{"compound": "model SiOCH: methylated a-SiO2, 2.8 Si-CH3 nm⁻², 1.4 OH nm⁻²", "system": "reaction Ru(dmbd)(CO)3 → Ru(dmbd)(CO)2* + CO (Ru(dmbd)(CO)3 = tricarbonyl(2,3-dimethylbutadiene)ruthenium), surface cell area 1.45 nm², p = 10 Pa", "method": "transition-state theory on HSE06-D3(BJ)//r2SCAN+rVV10", "remark": "not checked against measurements; one patch of a glass that a learned potential made; the slab may have a lower form", "E_a,des of the gaseous product at 250 °C (Arrhenius) [eV]": 0.29, "log10 k_des (k_des in s⁻¹) for the gaseous product at 250 °C": 12.7}
{"compound": "amorphous InGaZnO4", "system": "Ga atom (neighbours O at 1.83, 1.84 and 1.92 Å; H at 1.62 Å; nearest metal In at 3.08 Å; 1.62 Å from the defect) at an O vacancy holding two H (charge +2; as one H on metal and a hydroxyl; the missing O was bonded to 2 In and 1 Ga; nearest metals Ga at 1.8 Å, In at 2.1 Å, In at 3.0 Å, Ga at 3.7 Å and Ga at 3.7 Å)", "method": "HSE06 ΔSCF on r2SCAN geometries", "remark": "not checked against measurements; a learned potential made the glass; without the cell's charged background, about 0.2 eV higher per unit of positive charge", "E_B(Ga 2p) − ⟨E_B(Ga 2p, defect-free film)⟩ [eV]": 0.34}